Simulation summary

Formula; Symmetry; Case; Method; Remark; Result
Al2VO5; Cmcm; (001) surface, 14.3 Å film; DFT-PBEsol; -; calculated band-gap energy 0.00 eV
K4LiAg3Se4; I-42m; -; DFT-PBEsol; doubtful; "one-third of the trace of the high-frequency dielectric tensor 6.037; mean long-wavelength refractive index 2.457"
(001)-oriented intermetallic Ti5Ir6Zn surface; Immm; 6.2 Å film; HSE12s; -; mean density of states in a window of roughly ±0.2 eV centred on E_F 0.756 states/eV per atom
Ni5Si; Cmmm; -; DFT-PBEsol; -; "a 3.497 angstrom; b-axis lattice constant 10.22 angstrom; lattice parameter c 3.477 angstrom"
BaPtAs2O8; C2/m; tin replacing arsenic, 1 in 6; DFT-PBEsol; doubtful; "net spin magnetisation per cell 0.110 μB; maximum spin magnetic moment on a single atom 0.033 μB"
Hf6ZrN7 (hafnium zirconium nitride); C2/m; neutral hydrogen interstitial, 42-atom cell, from the pure elements; PET-MAD-S 1.6 (machine-learned potential); -; formation energy E_f 1.18 eV
NaAg3HfS4; P-43m; -; HISS; -; "calculated largest energy gap near the Fermi level 2.809 eV; calculated gap between the highest occupied and lowest unoccupied levels 2.809 eV"
intermetallic CoPt2Ni; I4/mmm; -; DFT-HSE06; doubtful: it includes the strain energy of another functional's geometry; E_form -0.43 eV atom⁻¹